DFT results

RPBE//r2SCAN+rVV10 run on bare TiN(100) surface, reaction SiMe2(C2H4CF3)(NMe2) → C7H15F3NSi* + H* (by C-H scission, on the surface's metal atoms; SiMe2(C2H4CF3)(NMe2) = (dimethylamino)dimethyl(3,3,3-trifluoropropyl)silane), 1.16 nm² cell (remark: r2SCAN+rVV10 missed its lab check on barriers) finished: barrier height measured from the adsorbed state = 1.79 eV, ΔE‡ relative to the separated reactants = 2.68 eV
HSE06-D3(BJ)//r2SCAN+rVV10 run on fluorine-functionalized amorphous HfO₂ at a coverage of 6.7 F/nm², reaction F* + Hf(NMe2)4 → NMe2* + HfF(NMe2)3 (Hf(NMe2)4 = tetrakis(dimethylamido)hafnium), 1.19 nm² cell (remark: r2SCAN+rVV10 missed its lab check on barriers; crowded by its periodic images; one patch of a glass that a learned potential made; the slab has a lower form) finished: barrier height measured from the adsorbed state = 0.71 eV, ΔE‡ relative to the separated reactants = -2.22 eV
rev-vdW-DF2//r2SCAN+rVV10 run on amorphous SiO2 with 4.1 F per nm², reaction F* + MoOCl4 → MoOFCl4* (bound by one of its O in the place of that F), 1.45 nm² cell (remark: r2SCAN+rVV10 missed its lab check on barriers; one patch of a glass that a learned potential made; the slab has a lower form) finished: barrier height measured from the adsorbed state = 1.36 eV, ΔE‡ relative to the separated reactants = 0.81 eV